Calculated properties

Within r²SCAN+rVV10, bilayer GaS, parallel, AbbA/AbbA stacking (at 8 GPa vertical pressure, sites listed from the bottom up, capitals for anions) (remark: not checked against measurements) is found to have an energy (enthalpy) relative to AbbA BccB stacking of 388.13 meV per unit cell and an interlayer spacing between the facing atomic planes of 3.159 Å.
Within harmonic transition-state theory on RPBE//rev-vdW-DF2, the reaction Cu(acac)2* + H* → Cu(acac)* + Hacac* on Al-terminated θ-CuAl2(001) (Hacac: acetylacetone (enol), acac: acetylacetonate) (remark: the surface itself rearranges) is found to have a log10 of the forward rate constant in s⁻¹ (200 °C, per site at unit coverages) of -9.0, a log10 of the forward rate constant in s⁻¹ (300 °C, per site at unit coverages) of -5.0 and a log10 of the forward rate constant in s⁻¹ (400 °C, per site at unit coverages) of -2.2.
the gas-phase dissociative electron attachment e⁻ + Co(vtms)(CO)2(NO) → Co(vtms)(CO)2⁻ + NO (vtms: vinyltrimethylsilane) was studied in B2GP-PLYP-D3(BJ)//ωB97X-D3(BJ) (remark: not checked against measurements; the double hybrid and the other functionals disagree), where its thermochemical threshold energy at 0 K equals -3.05 eV.
Within B3LYP-D4/C-PCM with no outer waters, aqueous [Ni(CH2N5)2(OH)(H2O)3]⁻ (octahedral, triplet, ligand bound by 2 ring N; ligand, in any protonation state: 5-aminotetrazolate) (remark: a species may have a lower form) is found to have a O-H bond length of the most positive H of 0.970 Å, a zero-point energy of 510.0 kJ/mol and a coordination number of Ni of 6.
Within r2SCAN meta-GGA, an interstitial S atom in WC (space group P-6m2) (energetically most favorable site, S dislodges C and takes its place, 6 W and 9 C around S, host C moved off regular sites) is found to have a Bader charge of S of -1.05 e and a Bader volume of S of 12.8 Å³.
Within HSE06-D3(BJ)//r²SCAN+rVV10, the reaction HfH2* + F* + SiH4(g) → HfH3* + SiH3F(g) at a top Hf atom (originally bonded to 6 F; already out on the surface, 6.3 Å from its lattice site) on surface-fluorinated monoclinic HfO2(-111) (F coverage: 18.3 atoms/nm²) (rebuilt surface, 1.31 nm² simulation cell) (remark: not checked against measurements; includes a rearrangement of the surface; the surface has many rebuilt forms, and lower ones may exist; the surface is metastable, as it has a lower form) is found to have a reaction energy of the ligand's uptake of 0.41 eV.
An ordered monolayer of the carboxylic acid C11H5F17O2 (R-COOH → RCOO* + H*, R = 1H,1H,2H,2H-perfluorodecyl, H* on a surface anion) on bare rutile GeO2(110) was studied in optB88-vdW on rev-vdW-DF2 geometries (remark: this kind of calculation missed its lab check; sensitive to the slab's thickness), where its packing density with the lowest energy per molecule (out of 2.24, 2.8 and 3.74) equals 2.80 molecules/nm².
Within transition-state theory on RPBE//r²SCAN+rVV10, the reaction MeOH → OMe* + H* (dissociative adsorption) on bare GaAs(110) (1.35 nm² cell) (remark: r2SCAN+rVV10 missed its lab check on barriers) is found to have a log10 of the rate constant of crossing the barrier in s⁻¹ (from the adsorbed state, 300 °C) of 2.1 and a log10 of the rate constant of crossing the barrier in s⁻¹ (from the adsorbed state, 400 °C) of 3.7.
The reaction O-WF5* + H2O → O-WF4(OH)* + HF (co-reactant's ligand exchange; following O-H* + WF6 → O-WF5* + HF; the grafted W is bonded to one O of the surface) on hydroxylated α-Al2O3(0001) (15.3 bridging OH nm⁻²) (1.37 nm² surface cell) was studied in HSE06-D3(BJ)//r²SCAN+rVV10 (remark: not checked against measurements; other bonds change too), where its reaction energy (from the separated reactants to the separated products) equals -0.07 eV, its reaction energy (from the separated reactants to the adsorbed products, before desorption) equals -0.76 eV and its desorption energy of the gaseous product equals 0.69 eV.
Within ωB97M-V//ωB97X-D3(BJ), the gas-phase dissociation Cu(OH)(iPr-amd)⁺ → Cu(OH) + iPr-amd⁺ (rearranged) (iPr-amd: N,N'-diisopropylacetamidinato) (remark: not checked against measurements) is found to have a dissociation energy at 0 K of 0.98 eV.
the aqueous conversion of [Fe(C2O4)2(H2O)2]²⁻ (octahedral, quintet, ligand bound by 4 carboxyl O) to [Fe(C2O4)2(H2O)3]²⁻ (octahedral, quintet, ligand bound by 3 carboxyl O) (balanced by liquid water; ligand, in any protonation state: oxalate) was studied in r²SCAN-D4/SMD//B3LYP-D4 with no outer waters (remark: not checked against measurements), where its standard Gibbs energy change at 25 °C equals 26.5 kJ/mol.
A Sn dopant on a C site in NbC (space group Fm-3m) was studied in optB86b-vdW on r²SCAN geometries (remark: not checked against measurements), where its solution energy (against bulk Sn and diamond) equals 7.10 eV.
Y at a substitutional site in bcc Fe (space group Im-3m) was studied in RPBE (remark: this method missed its lab check), where its relaxation volume equals 15.8 Å³, its slope of the formation energy with tensile biaxial strain in the (110) plane equals -194 meV/% and its slope of the formation energy with tensile strain under uniaxial stress along [100] equals -52 meV/%.
Within DFT (PBEsol), an isolated Ag atom on a single MoSe2 layer (unreacted with the surface) (remark: the same calculation in r2SCAN+rVV10 missed its lab check) is found to have a binding energy against the free atom (positive if bound) of 0.82 eV.
Within rev-vdW-DF2//r²SCAN+rVV10, ZrCl4 adsorbed on zinc-blende ZnS(110) bearing a 1:1 H2S:top-Zn layer in which one third of the H2S is dissociated into SH and H (molecular adsorption, coverage 0.82 nm⁻²) (remark: not checked against measurements; at best metastable, as a reacted form is lower in r2SCAN+rVV10) is found to have an adsorption energy (negative if bound) of -0.83 eV.
Within rev-vdW-DF2 with HSE06 band edges, a La dopant on a Mg site in Zn3MgSe4 (space group P-43m) (ordered alloy, chemical potentials referenced to the elemental phases) (remark: not checked against measurements) is found to have a formation energy with Fermi level in mid gap of -0.34 eV and a most stable charge with Fermi level in mid gap of 1 e.
An ordered monolayer of C6H6O (R-OH → RO* + H*, R = phenyl, H* on a surface anion) on pristine (0001) surface of hexagonal La2O3 (4.99 molecules/nm², 2 per cell) was studied in optB88-vdW on rev-vdW-DF2 geometries (remark: this kind of calculation missed its lab check; such changes were mostly too negative; includes a rearrangement of the surface), where its change in work function on coating (the step in the vacuum level, with no band bending) equals -0.28 eV.
gaseous YMe3 (name: trimethylyttrium) was studied in binary-encounter-Bethe (BEB) theory on G0W0 levels//ωB97X-D3(BJ) (remark: not checked against measurements), where its total electron-impact ionization cross section at 10 eV equals 0.637 Å², its total electron-impact ionization cross section at 12 eV equals 1.76 Å², its total electron-impact ionization cross section at 15 eV equals 4.13 Å², its total electron-impact ionization cross section at 20 eV equals 7.95 Å², its total electron-impact ionization cross section at 30 eV equals 12.7 Å² and its total electron-impact ionization cross section at 50 eV equals 16.0 Å².
Within r²SCAN+rVV10, zinc blende AlN co-doped with 4.17% In and 4.17% Y on the cation sites (zero stress, one Al44In2Y2N48 special quasirandom structure (SQS)) is found to have a mean Bader charge of Al of 2.49 e, a mean Bader charge of Y of 1.96 e, a mean Bader charge of In of 1.51 e and a mean Bader charge of N of -2.43 e.
A Co dopant on a Zr site in monoclinic ZrO2 (0 charge state, S = 5/2, symmetry close to C1) was studied in PBEsol on HSE06 geometries, where its net spin on all the Co atoms equals 3.04 electrons, its net spin on all the O atoms equals 1.93 electrons and its net spin on all the Zr atoms equals 0.04 electrons.
A Na dopant on a Ga site in wurtzite GaN (space group P6_3mc) (charge state +1, 3 unpaired electrons, free-carrier scattering neglected, defect concentration 1 × 10²⁰ cm⁻³) was studied in HSE06 (partly with r²SCAN force constants) + T-matrix and Boltzmann transport (remark: the same calculation in r2SCAN missed its lab check on dopants that give free carriers; the defect's scattering is probably a little low; leaves out scattering by the defect's spin or reorientation; the change in the bonds probably reaches beyond the atoms calculated; from a small supercell, whose images affect the defect strongly), where its lattice thermal conductivity at 300 K (perpendicular to c) equals 85.0 W/(m K) and its lattice thermal conductivity at 300 K (along c) equals 83.7 W/(m K).
A pair made of an O dopant on a C site and a Ga dopant on a Si site in 4H-SiC (4H polytype, charge 0, spin 1/2, on the hexagonal site of Si and the quasi-cubic site of C, about C1 symmetry, nucleus: Si with 4 C at 1.88 to 1.90 Å, 2.88 Å from the atom with the most spin) was studied in HSE06 hybrid DFT, where its net spin on the atom (in its Voronoi cell) equals 0.036 electrons, its net s spin on the atom (in its PAW sphere) equals 0.006 electrons, its net p spin on the atom (in its PAW sphere) equals 0.004 electrons and its net d spin on the atom (in its PAW sphere) equals 0.008 electrons.
Cleavage along the (100) plane of HfO2 (space group Pca2_1) (polar orthorhombic structure, axes b < c < a) was studied in r2SCAN meta-GGA (remark: this method missed its lab check; may depend on the slab's thickness; leaves out plastic flow and lattice trapping), where its Griffith mode-I fracture toughness (lowest over the crack front's directions) equals 1.05 MPa m^0.5 and its Griffith mode-I fracture toughness (highest over the crack front's directions) equals 1.11 MPa m^0.5.
Within B3LYP-D4/C-PCM, the fifth intermediate in the aqueous cleavage of the Si-O bond of Si(NH2)2(OH)-OSiH3 (a cluster model of silicon oxynitride) by HF with H3PO4 (3 further explicit waters, etchant at 1 mol/L, its parts already together, associative path; at this point: adduct) is found to have a Si-O distance (bond to the leaving group) of 1.873 Å, a Si-F distance (new bond) of 1.692 Å and an angle between the new bond and the bond to the leaving group of 176 degrees.